According to DFT-r2SCAN, Ta diffusion along the (11-21)[1-100] symmetric tilt grain boundary in hcp Ru (remark: this method missed its lab check) has an activation energy including any defect formation (along [1-100]) of 3.27 eV, an activation energy including any defect formation (along [11-2-6]) of 3.27 eV, an activation energy in the easiest direction minus the bulk's of -1.82 eV and an activation energy in the easiest direction minus the bulk's, plus the segregation energy of -2.16 eV.
At the RPBE level, migration of Au atoms through the bulk copper lattice (remark: the same calculation in r2SCAN missed its lab check) shows an activation energy including any defect formation of 1.57 eV.
According to rev-vdW-DF2, C diffusion in bulk Ir (remark: the same calculation in r2SCAN missed its lab check) has an activation energy including any defect formation of 1.57 eV.